Relaxed structures from a DFT study of these cases:
- an O vacancy with added S near the interface of amorphous HfO2 on amorphous InGaZnO4
- an O vacancy near the interface of amorphous HfO2 on amorphous InGaZnO4

They can include metastable forms and reference structures, such as a clean host or a free molecule. Learned potentials proposed many of the starting structures, and made any amorphous part.

A periodic cell (Ga20Hf40In20O159SZn20), relaxed in r2SCAN:
260
Lattice="11 0 0 0 11 0 0 0 26.3517" pbc="T T T"
O 7.753 1.008 0.063
O 5.966 8.366 0.131
In 1.662 9.284 0.229
O 5.108 0.049 0.468
O 4.28 5.686 0.469
Ga 0.788 4.325 0.743
O 3.363 8.239 0.724
In 9.392 2.175 0.877
O 10.304 5.588 0.95
Zn 5.189 1.986 1.012
O 0.168 7.948 1.125
Zn 6.948 7.536 1.637
O 7.551 9.748 1.561
O 7.127 5.438 1.743
In 4.781 9.543 1.839
In 1.83 1.031 1.91
In 9.646 9.585 1.871
O 0.702 10.279 1.857
O 0.729 2.844 2.016
O 1.783 5.353 2.008
Zn 7.21 0.571 2.082
O 3.615 2.135 2.198
O 6.596 2.41 2.338
Ga 8.929 5.518 2.331
In 3.585 6.582 2.273
O 8.768 7.472 2.312
Ga 0.6 6.76 2.479
O 9.214 0.843 2.63
O 9.181 3.658 2.681
O 5.323 7.739 2.812
O 3.164 10.437 2.844
Zn 2.883 3.747 2.905
Zn 6.14 4.181 2.909
O 1.926 7.806 3.176
O 5.808 10.853 3.42
O 4.456 4.842 3.466
Ga 1.579 9.605 3.588
Zn 4.192 0.934 3.718
O 10.425 5.937 3.682
Zn 8.111 2.429 3.845
In 0.079 3.854 3.806
O 10.321 9.317 3.937
O 1.223 0.621 4.099
O 7.698 6.001 4.51
In 9.139 7.631 4.546
In 10.199 0.402 4.602
O 1.967 3.996 4.616
In 5.805 7.198 4.769
Ga 6.834 10.394 4.846
O 3.684 6.806 4.942
O 6.757 3.289 5.009
O 7.305 8.67 4.992
O 8.176 0.694 5.22
O 10.219 2.626 5.216
O 3.753 1.753 5.398
O 2.088 9.438 5.443
In 3.656 4.785 5.549
Ga 7.3 4.816 5.869
In 2.052 0.623 6.09
Zn 5.445 2.161 6.087
Ga 3.027 8.008 6.119
O 6 0.103 6.341
O 5.68 5.614 6.303
O 9.956 7.547 6.487
O 10.996 10.75 6.498
O 4.798 8.46 6.696
Zn 0.439 8.812 6.786
Ga 10.695 3.064 6.946
Ga 7.79 0.986 7.088
O 0.129 4.779 7.423
O 8.402 4.902 7.351
O 1.867 7.44 7.408
Ga 4.929 10.123 7.48
O 1.056 1.927 7.617
O 3.332 4.483 7.573
Ga 9.821 6.115 7.583
O 6.533 2.269 7.686
Zn 5.629 6.965 7.719
O 3.201 10.734 7.7
O 9.254 2.169 7.766
Zn 1.8 5.614 8.09
O 8.528 10.608 8.068
In 10.471 0.406 8.439
O 7.294 7.266 8.654
In 7.887 3.488 8.903
O 0.684 9.557 8.853
O 5.84 10.392 9.028
Zn 2.103 2.269 9.167
O 4.606 6.407 9.237
Ga 4.277 4.499 9.255
O 10.376 6.705 9.31
In 7.672 9.178 9.253
Ga 2.464 10.004 9.252
Zn 5.606 1.385 9.416
O 4.018 2.627 9.482
O 3.748 8.896 9.936
O 6.206 4.469 9.99
O 2.466 5.413 10.061
Ga 0.028 8.339 10.102
O 2.27 0.46 10.318
O 7.284 1.963 10.255
O 10.213 0.929 10.411
O 9.177 3.99 10.515
In 6.448 6.584 10.53
Ga 3.253 7.144 10.498
O 9.399 9.055 10.613
Ga 9.776 5.706 10.757
O 1.357 2.758 10.926
O 1.526 7.902 11.105
O 6.601 8.764 11.07
Ga 5.027 9.823 11.059
O 5.204 0.646 11.279
In 8.412 0.631 11.316
Zn 0.75 0.558 11.558
In 3.524 1.774 11.574
Ga 1.838 4.395 11.578
O 8.323 6.452 11.579
Zn 6.926 3.349 11.69
O 4.644 6.753 11.821
O 3.671 3.876 11.871
O 0.155 5.24 11.887
In 10.11 3.219 12.328
In 8.737 8.453 12.571
O 0.489 9.945 12.637
Ga 4.599 5.16 12.702
O 4.323 9.397 12.729
O 8.186 2.222 12.793
Ga 1.252 8.319 13.044
O 8.275 10.529 13.023
O 6.34 4.605 13.061
O 10.968 1.544 13.183
O 2.885 1.026 13.408
O 10.55 7.482 13.358
Zn 5.63 8.239 13.425
O 1.415 3.93 13.524
Zn 7.93 5.773 13.599
O 2.173 6.73 13.59
O 7.328 7.603 13.795
O 9.569 4.595 13.919
Zn 10.456 10.728 13.996
Hf 0.419 5.721 14.115
Zn 3.43 10.249 14.199
Hf 1.571 2.13 14.443
O 4.107 5.242 14.439
Hf 7.7 1.109 14.538
O 5.921 2.384 14.775
O 2.023 8.863 14.86
O 4.756 8.367 15.251
Hf 5.685 4.414 15.375
O 9.211 10.991 15.411
Hf 3.329 6.902 15.464
O 6.383 0.035 15.646
O 0.863 0.334 15.613
O 7.498 5.242 15.599
O 8.632 2.408 15.737
O 0.209 2.905 15.814
O 2.936 2.559 15.907
O 10.35 6.07 15.857
O 1.783 5.543 15.981
Hf 9.347 4.292 16.088
O 3.837 10.718 16.093
Hf 4.793 1.517 16.269
O 5.178 6.141 16.485
Hf 5.627 9.501 16.636
Hf 10.218 1.258 16.703
Hf 1.343 9.637 16.656
O 7.284 8.272 16.868
O 5.244 3.462 17.069
O 10.824 8.313 17.138
O 2.529 7.81 17.264
Hf 1.764 3.441 17.421
Hf 7.005 6.288 17.534
Hf 0.619 6.428 17.491
O 10.855 4.334 17.645
O 8.349 4.723 17.827
O 10.289 10.632 17.936
O 5.518 1.101 18.07
Hf 8.959 8.906 18.068
O 0.867 1.826 18.249
O 9.227 2.063 18.32
O 2.24 10.302 18.287
O 3.16 2.527 18.599
O 1.996 5.221 18.645
O 5.05 9.458 18.602
O 7.776 10.456 18.63
O 8.155 7.242 18.966
Hf 5.052 3.044 19.129
Hf 3.243 8.605 19.202
Hf 9.676 3.878 19.284
S 5.446 5.611 19.317
O 10.463 6.073 19.307
Hf 2.306 0.91 19.621
Hf 9.389 0.524 19.663
O 1.396 7.798 19.715
Hf 6.112 0.1 19.856
O 9.791 8.913 19.985
O 6.712 2.364 20.12
O 4.373 1.173 20.385
Hf 1.206 5.767 20.428
O 8.418 4.829 20.502
O 0.264 0.27 20.588
O 0.304 3.978 20.669
O 2.693 9.98 20.662
O 9.435 2.306 20.817
Hf 9.084 6.755 20.795
O 3.97 7.673 20.828
O 4.25 3.769 20.897
O 7.912 0.147 21.018
Hf 0.537 9.165 21.11
O 2.093 2.024 21.37
O 5.801 9.851 21.525
Hf 7.391 3.463 21.69
Hf 4.473 5.715 21.746
O 10.958 7.015 21.765
O 7.73 7.799 21.834
Hf 0.192 2.227 21.88
O 2.354 5.875 22.059
Hf 3.975 2.285 22.327
O 6.366 5.157 22.285
Hf 3.966 9.184 22.352
Hf 7.736 9.732 22.453
O 1.881 8.676 22.641
O 9.942 9.533 22.579
O 3.864 0.187 22.87
O 6.012 2.365 22.86
O 8.821 5.609 22.888
O 4.954 7.358 23.167
O 8.52 2.886 23.289
O 3.981 4.266 23.276
O 0.464 0.796 23.452
O 0.244 3.379 23.527
Hf 1.356 6.945 23.505
Hf 7.139 6.654 23.551
O 8.4 0.061 24.048
O 7.179 8.682 24.157
O 3.112 2.078 24.303
Hf 9.543 4.395 24.359
Hf 10.278 10.396 24.41
O 6.01 0.229 24.539
Hf 7.137 1.972 24.595
O 10.943 5.993 24.646
O 3.803 9.242 24.57
O 2.805 6.363 24.745
Hf 4.011 0.233 24.893
O 5.778 5.773 24.906
O 0.476 8.594 24.913
Hf 1.077 2.049 25.004
Hf 3.922 4.301 25.235
O 8.36 6.277 25.318
Hf 4.468 7.373 25.37
O 5.434 2.94 25.685
O 8.122 3.548 25.675
Hf 7.164 9.989 25.808
O 10.672 0.79 25.927
Hf 10.031 7.241 25.935
O 9.198 9.224 25.95
O 10.642 3.337 25.952
O 2.157 3.663 26.021
O 2.271 0.367 26.129
Zn 6.883 4.94 26.261

A periodic cell (Ga20Hf40In20O159SZn20, charge +5, net moment 1 μB), relaxed in r2SCAN:
260
Lattice="11 0 0 0 11 0 0 0 26.3517" pbc="T T T"
O 7.844 0.995 0.072
O 6.03 8.369 0.132
In 1.673 9.263 0.301
O 5.119 0.088 0.545
O 4.334 5.694 0.483
Ga 0.78 4.307 0.773
O 10.233 5.502 0.8
O 3.408 8.235 0.756
In 9.447 2.14 0.989
Zn 5.217 2.037 1.09
O 0.19 7.877 1.115
O 7.592 9.764 1.541
O 7.131 5.434 1.704
Zn 6.96 7.514 1.657
In 4.819 9.569 1.917
In 9.668 9.558 1.907
O 0.72 10.249 1.894
In 1.842 1.022 2
O 0.7 2.819 2.025
O 1.783 5.365 1.995
Zn 7.243 0.57 2.139
O 3.623 2.148 2.241
Ga 8.947 5.486 2.254
In 3.606 6.586 2.314
O 8.785 7.455 2.285
O 6.63 2.412 2.398
Ga 0.645 6.783 2.534
O 9.243 0.786 2.668
O 9.179 3.639 2.688
O 5.343 7.741 2.819
Zn 2.912 3.764 2.927
O 3.179 10.443 2.891
Zn 6.194 4.206 2.968
O 1.973 7.819 3.197
O 4.482 4.889 3.492
O 5.829 10.853 3.465
O 10.419 5.913 3.621
Ga 1.599 9.607 3.641
Zn 4.213 0.946 3.769
In 0.079 3.846 3.823
Zn 8.13 2.454 3.946
O 10.35 9.277 3.962
O 1.219 0.62 4.132
O 7.658 5.971 4.51
In 9.113 7.599 4.509
In 10.191 0.374 4.629
O 1.972 4.022 4.605
In 5.804 7.188 4.785
Ga 6.829 10.372 4.904
O 3.694 6.877 5.021
O 7.299 8.647 5.019
O 6.732 3.292 5.08
O 10.16 2.634 5.208
O 8.168 0.683 5.251
O 3.756 1.742 5.45
In 3.641 4.84 5.545
O 2.098 9.461 5.497
Ga 7.272 4.831 5.919
In 2.048 0.626 6.13
Zn 5.446 2.15 6.136
Ga 3.054 8.065 6.229
O 6.035 0.07 6.429
O 5.674 5.663 6.377
O 9.967 7.546 6.425
O 10.974 10.777 6.525
Zn 0.411 8.852 6.707
O 4.79 8.524 6.846
Ga 10.649 3.071 6.93
Ga 7.787 0.944 7.116
O 0.148 4.778 7.362
O 8.397 4.915 7.375
O 3.244 4.534 7.544
Ga 9.839 6.088 7.471
O 1.839 7.539 7.498
O 0.999 1.939 7.632
Ga 4.942 10.186 7.614
O 6.526 2.205 7.759
O 9.243 2.155 7.788
Zn 5.689 7.037 7.763
O 3.226 10.828 7.789
Zn 1.746 5.697 8.089
O 8.552 10.601 8.127
In 10.458 0.46 8.497
In 7.879 3.423 8.938
O 7.213 7.353 8.908
O 0.725 9.719 8.885
Zn 2.088 2.403 9.077
Ga 4.251 4.572 9.112
O 10.373 6.757 9.183
O 5.818 10.503 9.209
O 4.614 6.507 9.284
Ga 2.506 10.117 9.343
In 7.694 9.25 9.363
Zn 5.624 1.572 9.473
O 3.927 2.742 9.533
O 6.11 4.412 9.567
Ga 0.065 8.344 9.905
O 2.499 5.551 10.041
O 3.813 9.079 10.147
O 9.305 4.075 10.313
O 2.183 0.607 10.354
O 7.394 1.95 10.435
In 6.408 6.216 10.517
Ga 3.338 7.262 10.469
O 10.11 1.014 10.583
Ga 9.787 5.789 10.626
O 9.53 9.064 10.638
O 1.309 3.014 10.865
O 1.548 7.985 10.957
Ga 5.154 10.152 11.154
O 5.137 1.03 11.415
O 7.021 9.605 11.395
Zn 0.666 0.372 11.541
O 8.295 6.479 11.502
In 8.316 0.408 11.561
In 3.327 1.998 11.556
Ga 1.858 4.663 11.565
In 10.346 3.017 11.761
O 0.153 5.45 11.787
O 4.806 6.793 11.954
Zn 6.445 2.624 12.052
O 3.571 4.049 12.058
In 8.728 8.388 12.509
O 6.31 4.478 12.585
Ga 1.257 8.281 12.808
O 4.548 9.595 12.821
Ga 4.636 5.177 12.934
O 1.027 10.078 12.856
O 7.579 1.556 13.197
O 10.871 1.557 13.172
Zn 7.878 5.393 13.174
O 10.557 7.62 13.273
O 2.833 1.238 13.431
O 2.137 6.704 13.367
Zn 5.561 8.098 13.381
O 8.843 10.295 13.413
O 1.311 4.053 13.489
O 9.518 4.359 13.583
Hf 0.214 5.775 13.929
O 7.417 7.352 13.879
Zn 3.126 10.363 13.859
Zn 10.651 10.673 14.129
Hf 1.409 2.279 14.377
O 4.257 5.403 14.752
O 2.073 8.842 14.816
Hf 7.752 0.503 14.867
O 4.904 7.921 15.222
Hf 2.955 7.088 15.29
O 5.562 2.698 15.408
O 9.716 6.142 15.434
O 7.322 4.988 15.518
O 5.967 0.04 15.592
O 0.854 0.44 15.616
Hf 9.156 3.977 15.594
O 8.553 2.105 15.807
O 0.064 3.065 15.801
O 1.28 5.981 15.777
O 2.794 2.559 15.873
Hf 7.808 7 15.899
O 9.302 10.672 15.968
Hf 5.417 4.462 16.082
O 3.596 10.574 16.055
Hf 4.461 1.37 16.426
O 7.329 8.889 16.383
Hf 5.316 9.341 16.57
Hf 1.577 9.801 16.68
Hf 10.285 1.377 16.882
O 0.128 8.396 16.977
O 3.096 8.067 17.141
Hf 10.842 6.378 17.345
O 6.125 6.484 17.321
O 9.705 4.552 17.442
Hf 2.106 3.457 17.535
O 4.199 4.045 17.617
O 8.916 7.285 17.574
Hf 9.213 9.32 17.678
O 10.706 10.789 18.048
O 5.599 1.177 18.051
O 6.601 4.301 18.241
O 0.606 2.45 18.345
O 1.548 5.249 18.291
O 2.362 10.267 18.427
O 9.176 1.946 18.477
O 3.182 1.978 18.478
S 6.594 5.781 18.643
O 5.2 9.391 18.602
O 7.936 10.541 18.648
Hf 3.384 8.427 19.142
Hf 5.076 2.832 19.226
Hf 10.062 3.681 19.301
O 10.472 6.064 19.397
O 1.443 7.937 19.705
Hf 9.577 0.419 19.823
O 9.867 9.162 19.811
Hf 6.316 0.032 19.869
Hf 2.595 0.606 19.944
O 3.7 6.636 20.074
O 6.782 2.282 20.214
O 8.501 4.602 20.268
Hf 1.438 5.952 20.285
O 4.55 1.143 20.492
O 0.574 0.18 20.69
O 0.498 4.083 20.737
O 3.255 9.797 20.678
O 4.341 3.813 20.775
O 9.704 2.228 20.914
O 8.023 0.118 21.091
Hf 9.264 6.35 21.074
Hf 0.452 9.104 21.111
O 2.307 2.045 21.429
O 5.935 9.756 21.492
Hf 7.568 3.398 21.731
O 7.934 7.654 21.749
Hf 4.386 5.612 21.822
O 0.064 6.997 21.758
Hf 0.425 2.309 21.982
O 6.418 5.143 22.061
O 2.321 5.797 22.108
Hf 4.121 2.28 22.446
Hf 4.106 9.281 22.494
Hf 7.857 9.618 22.45
O 2.033 8.658 22.557
O 10.001 9.453 22.575
O 8.867 5.326 22.759
O 4.945 7.35 22.846
O 6.126 2.427 22.909
O 3.994 0.225 22.96
O 4.017 4.21 23.283
O 8.64 2.801 23.387
O 0.557 0.79 23.491
Hf 7.125 6.591 23.478
Hf 1.451 6.963 23.527
O 0.382 3.389 23.621
O 7.095 8.6 24.065
O 8.438 10.925 24.051
O 3.232 2.079 24.398
Hf 10.347 10.374 24.443
Hf 9.615 4.336 24.487
O 6.061 0.27 24.622
O 10.986 5.998 24.575
O 3.903 9.238 24.623
Hf 7.211 1.987 24.682
O 2.908 6.335 24.725
O 5.77 5.82 24.826
O 0.557 8.595 24.915
Hf 4.075 0.242 25.043
Hf 1.138 1.977 25.091
O 8.422 6.241 25.104
Hf 3.894 4.317 25.281
Hf 4.511 7.392 25.481
O 8.146 3.575 25.734
O 5.491 3.051 25.774
Hf 7.241 9.972 25.805
Hf 10.059 7.214 25.893
O 9.218 9.152 25.898
O 10.726 0.692 25.955
O 10.667 3.225 25.979
O 2.167 3.664 26.063
O 2.311 0.357 26.191
Zn 6.766 4.857 26.263

A periodic cell (Ga20Hf40In20O159SZn20, charge +6), relaxed in r2SCAN:
260
Lattice="11 0 0 0 11 0 0 0 26.3517" pbc="T T T"
O 7.941 1.035 0.079
O 6.057 8.387 0.146
In 1.669 9.283 0.336
O 4.253 5.761 0.511
O 5.155 0.112 0.603
Ga 0.743 4.283 0.783
O 10.24 5.502 0.793
O 3.409 8.278 0.793
In 9.585 2.046 1.036
O 0.166 7.891 1.142
Zn 5.203 2.05 1.152
O 7.62 9.779 1.544
O 7.126 5.415 1.644
Zn 6.927 7.473 1.655
In 9.674 9.523 1.938
O 0.641 2.763 2.018
O 1.737 5.338 2.025
In 4.813 9.593 1.965
O 0.726 10.239 1.95
Zn 7.25 0.596 2.127
In 1.867 0.998 2.051
Ga 8.931 5.469 2.221
O 3.604 2.144 2.305
In 3.55 6.619 2.346
O 8.746 7.443 2.304
O 6.603 2.421 2.483
Ga 0.606 6.771 2.549
O 9.255 0.717 2.655
O 9.158 3.625 2.668
O 5.317 7.739 2.832
Zn 2.897 3.774 2.947
Zn 6.16 4.252 2.939
O 3.18 10.415 3.011
O 1.932 7.81 3.216
O 4.453 4.93 3.493
O 5.834 10.865 3.467
O 10.37 5.911 3.624
Ga 1.566 9.589 3.703
Zn 4.237 0.958 3.827
In 0.049 3.866 3.818
Zn 8.047 2.531 3.986
O 10.316 9.279 4.035
O 1.196 0.61 4.16
O 7.58 5.973 4.514
In 9.028 7.585 4.494
In 10.129 0.448 4.583
O 1.934 4.01 4.615
In 5.719 7.227 4.809
Ga 6.797 10.398 4.934
O 3.586 6.884 5.097
O 7.243 8.662 5.051
O 8.107 0.734 5.246
O 10.068 2.674 5.177
O 6.657 3.309 5.156
O 3.709 1.81 5.454
In 3.633 4.823 5.539
O 1.885 9.361 5.617
Ga 7.2 4.859 5.948
In 1.969 0.757 6.133
Zn 5.358 2.207 6.231
Ga 2.959 8.053 6.34
O 5.978 0.118 6.441
O 5.606 5.706 6.373
O 9.927 7.571 6.407
Zn 0.101 9.069 6.499
O 10.862 10.98 6.497
O 4.709 8.598 6.823
Ga 10.526 3.103 6.907
Ga 7.717 1.012 7.11
O 0.028 4.835 7.218
O 8.289 4.952 7.425
O 3.276 4.412 7.519
Ga 9.711 6.129 7.473
O 0.917 2.047 7.636
Ga 4.854 10.251 7.612
Zn 5.596 7.097 7.721
O 3.14 10.922 7.72
O 6.455 2.234 7.834
O 9.143 2.223 7.8
O 2.13 7.398 7.878
Zn 1.669 5.436 7.966
O 8.486 10.653 8.105
In 10.371 0.553 8.516
O 0.593 9.739 8.719
O 7.159 7.453 8.793
In 7.786 3.449 9.035
Zn 2.026 2.447 9.087
Ga 4.199 4.564 9.172
O 4.546 6.512 9.247
O 10.209 6.776 9.155
Ga 2.36 10.202 9.241
O 5.716 10.526 9.223
In 7.594 9.336 9.355
O 3.885 2.72 9.538
Zn 5.583 1.583 9.558
O 6.052 4.457 9.729
Ga 2.905 7.34 9.663
Ga 10.863 8.414 9.764
O 2.388 5.45 9.878
O 3.638 9.095 9.959
O 2.063 0.643 10.297
O 9.334 4.057 10.285
In 6.371 6.387 10.408
O 10.047 1.02 10.588
O 7.31 1.988 10.555
Ga 9.763 5.778 10.629
O 9.404 9.115 10.625
O 1.354 7.933 10.721
O 1.267 3.021 10.888
Ga 5.024 10.106 11.115
O 6.912 9.577 11.401
O 5.049 0.992 11.462
In 3.261 2.021 11.537
Ga 1.829 4.696 11.514
O 8.248 6.446 11.483
Zn 0.618 0.381 11.559
In 8.274 0.368 11.573
In 10.296 3.008 11.8
O 0.142 5.475 11.775
O 3.576 4.126 11.922
O 5.224 6.733 12.09
Zn 6.332 2.51 12.274
In 8.667 8.335 12.535
Ga 1.193 8.186 12.557
O 4.417 9.505 12.743
O 1.04 9.981 12.773
Ga 4.61 5.225 12.872
O 10.877 1.5 13.144
Zn 7.758 5.401 13.124
O 7.646 1.497 13.228
O 6.187 4.25 13.225
O 10.527 7.601 13.22
O 2.101 6.764 13.322
O 2.764 1.201 13.37
Zn 5.59 8.131 13.379
O 8.842 10.232 13.405
O 1.302 4.062 13.471
O 9.438 4.365 13.55
Zn 2.99 10.305 13.737
Hf 0.18 5.774 13.919
O 7.468 7.262 13.989
Zn 10.68 10.573 14.099
Hf 1.401 2.274 14.359
O 4.086 5.398 14.674
Hf 7.76 0.44 14.89
O 2.078 8.912 14.892
O 5.496 2.365 15.018
O 4.896 7.916 15.173
Hf 2.938 7.14 15.252
O 9.684 6.087 15.443
Hf 5.432 4.199 15.539
O 0.861 0.415 15.569
O 10.947 2.994 15.65
Hf 9.13 3.943 15.575
O 1.267 6.003 15.745
O 6.009 10.95 15.672
O 8.493 2.06 15.845
O 7.271 4.891 15.831
O 2.754 2.472 15.898
O 9.343 10.624 15.938
Hf 7.72 6.931 16.034
O 3.629 10.594 16.193
Hf 4.555 1.358 16.45
O 7.377 8.864 16.399
Hf 5.326 9.271 16.583
Hf 1.615 9.847 16.71
Hf 10.298 1.346 16.808
O 0.193 8.364 17.012
O 3.188 8.118 17.149
O 4.592 3.642 17.268
Hf 10.849 6.348 17.283
O 9.776 4.489 17.419
O 5.946 6.752 17.473
Hf 2.25 3.417 17.579
O 8.947 7.241 17.595
Hf 9.267 9.275 17.624
O 10.789 10.76 17.997
O 5.678 1.223 18.112
O 0.649 2.478 18.172
O 1.758 5.248 18.298
O 9.233 1.874 18.451
O 2.421 10.287 18.509
O 5.286 9.51 18.631
O 3.233 2.114 18.697
O 8.039 10.484 18.652
O 6.132 4.892 19.025
S 6.095 6.389 18.989
Hf 3.489 8.561 19.096
Hf 5.222 2.932 19.239
Hf 10.089 3.581 19.249
O 10.544 6.064 19.35
O 4.663 6.742 19.63
Hf 6.397 0.052 19.843
Hf 9.682 0.343 19.791
O 1.749 7.808 19.832
O 10.011 9.082 19.793
Hf 2.718 0.623 20.048
O 6.904 2.338 20.191
O 8.62 4.586 20.242
Hf 1.375 5.81 20.245
O 4.677 1.169 20.567
O 0.671 0.134 20.703
O 0.569 3.979 20.694
O 3.373 9.801 20.735
O 9.813 2.148 20.834
O 4.357 3.798 20.848
Hf 9.284 6.36 21.011
O 8.122 0.1 21.07
Hf 0.56 9.06 21.103
O 2.371 1.992 21.547
O 6.026 9.779 21.509
Hf 7.703 3.415 21.715
O 0.113 6.931 21.739
O 7.998 7.659 21.778
O 2.531 5.954 21.902
Hf 0.455 2.242 22.019
Hf 4.533 5.493 21.985
O 6.541 5.118 22.132
Hf 7.922 9.611 22.426
Hf 4.232 2.241 22.484
Hf 4.223 9.278 22.529
O 2.092 8.682 22.593
O 10.098 9.433 22.567
O 8.965 5.305 22.704
O 5.042 7.357 22.775
O 6.278 2.419 22.93
O 4.115 0.225 23.008
O 8.915 2.7 23.233
O 4.116 4.168 23.37
O 0.623 0.762 23.517
Hf 7.199 6.618 23.517
Hf 1.528 6.963 23.464
O 0.53 3.386 23.623
O 8.528 10.964 24.027
O 7.157 8.639 24.073
O 3.286 2.055 24.449
Hf 9.714 4.331 24.397
Hf 10.432 10.332 24.435
Hf 7.49 1.841 24.536
O 0.089 5.981 24.562
O 2.987 6.331 24.635
O 3.975 9.238 24.646
O 6.139 0.282 24.68
O 5.816 5.898 24.866
O 0.63 8.567 24.917
Hf 4.145 0.241 25.094
Hf 1.204 1.957 25.112
O 8.521 6.282 25.054
O 8.096 3.612 25.419
Hf 3.871 4.338 25.377
Hf 4.526 7.408 25.538
Hf 7.297 9.954 25.833
Hf 10.132 7.204 25.857
O 9.27 9.144 25.874
O 10.809 0.638 25.967
O 5.406 3.191 25.976
O 10.65 3.194 25.954
O 2.157 3.643 26.119
O 2.37 0.341 26.242
Zn 6.754 4.734 26.229
